Calculated properties

We ran r2SCAN+rVV10, from the optical spectrum on hexagonal TlGa2S2 [P-6m2] and found that its intraband plasma frequency is 3.61 eV.

When hexagonal Sr2PtSiC6 [P-6m2] (wavelength: 800, thickness: 10) is calculated with PBEsol, from the optical spectrum, the intraband plasma frequency is 4.12 eV.

We ran r2SCAN, from the optical spectrum on tetragonal AcTeSe [P4/nmm] and found that its intraband plasma frequency is 5.00 eV.

We ran r2SCAN, from the optical spectrum on Cu5Zn4Ga [R-3m] and found that its intraband plasma frequency is 9.18 eV.

When Ca2InS3 [I4/mmm] is calculated with r2SCAN+rVV10, from the optical spectrum, the intraband plasma frequency is 3.45 eV.

When BaAgO2 [P4/mmm] is calculated with r2SCAN, from the optical spectrum, the intraband plasma frequency is 4.29 eV.

We ran r2SCAN, from the optical spectrum on L21 Pd2TiAl and found that its intraband plasma frequency is 4.18 eV.

When SrZn [P63/mmc] is calculated with r2SCAN, from the optical spectrum, the intraband plasma frequency is 3.00 eV.